{"formula": "Mg4CdHgS6 (magnesium cadmium mercury sulfide)", "sg": "P1", "xc": "PBEsol", "conduction-band effective mass [m_e]": 0.23}
{"formula": "C21H12OTe2", "sg": "P2/c", "xc": "rVV10", "conduction-band effective mass [m_e]": 1.99}
{"formula": "CsSe3 (cesium selenide)", "sg": "P-1", "xc": "PBEsol", "conduction-band effective mass [m_e]": 0.93}
{"formula": "Li2Ga2O3Te", "sg": "C2", "xc": "PBEsol", "conduction-band effective mass [m_e]": 0.34}
{"formula": "ZnBaGe2O6", "sg": "R-3", "xc": "r2SCAN", "conduction-band effective mass [m_e]": 0.40}
{"formula": "Mg2Si2SbPAs2", "sg": "C2", "xc": "PBEsol", "conduction-band effective mass [m_e]": 0.27}
{"formula": "ThRhAs (thorium rhodium arsenide)", "sg": "F-43m", "case": "fixed ThRhSb cell", "xc": "HSE06", "conduction-band effective mass [m_e]": 0.10}
{"formula": "In3GaSe4 (indium gallium selenide)", "sg": "P3m1", "case": "uniaxially strained by -2.4% along [11-20]", "xc": "r²SCAN+D3(BJ)", "conduction-band effective mass [m_e]": 0.13}
{"formula": "MgAg2ZrSe4 (magnesium silver zirconium selenide)", "sg": "I-4", "xc": "AM05", "conduction-band effective mass [m_e]": 0.81}
{"formula": "BiS2", "sg": "C2/m", "xc": "r²SCAN+D3(BJ)", "conduction-band effective mass [m_e]": 0.44}
{"formula": "double perovskite WCa3O6", "case": "uniaxially strained by +2.4% along [100]", "xc": "PBEsol", "conduction-band effective mass [m_e]": 1.07}
{"formula": "NaCl (sodium chloride)", "sg": "R3m", "case": "biaxially strained by +1.5% in the (11-20) plane", "xc": "PBEsol+D3", "conduction-band effective mass [m_e]": 0.48}
{"formula": "C5H12Cl2N2Pd", "sg": "P2_12_12_1", "case": "at p = 3 GPa", "xc": "r2SCAN", "conduction-band effective mass [m_e]": 5.13}
{"formula": "MgAg2SiSSe3", "sg": "Cm", "xc": "OFR2", "conduction-band effective mass [m_e]": 0.17}
{"formula": "BaSrCl4", "sg": "P4/mmm", "case": "+1.6% biaxial strain in the (110) plane", "xc": "LDA", "conduction-band effective mass [m_e]": 0.39}
{"formula": "Cd2HgSSe2", "sg": "Cm", "xc": "SCAN", "conduction-band effective mass [m_e]": 0.05}
{"formula": "Zn2HgS3", "sg": "P1", "xc": "LDA", "conduction-band effective mass [m_e]": 0.19}
{"formula": "Mg4Pb2SSe5", "sg": "P3m1", "xc": "HSE06", "conduction-band effective mass [m_e]": 0.77}
{"formula": "Ga2BP2As", "sg": "I-4m2", "xc": "PBEsol", "conduction-band effective mass [m_e]": 0.30}
{"formula": "YGaO3", "sg": "Pm-3m", "xc": "PBEsol", "conduction-band effective mass [m_e]": 0.48}
{"formula": "C2N4O4S3", "sg": "C2/c", "case": "biaxially strained by -1% in the (001) plane", "xc": "r²SCAN+rVV10", "conduction-band effective mass [m_e]": 2.73}
{"formula": "Ga2S3 (gallium sulfide)", "sg": "Cm", "xc": "PBEsol", "conduction-band effective mass [m_e]": 0.30}
{"formula": "SnClF3", "sg": "Cmcm", "case": "at p = 3 GPa", "xc": "rVV10", "conduction-band effective mass [m_e]": 0.41}
{"formula": "Ca4O2TeSe", "sg": "Amm2", "xc": "r2SCAN", "conduction-band effective mass [m_e]": 0.38}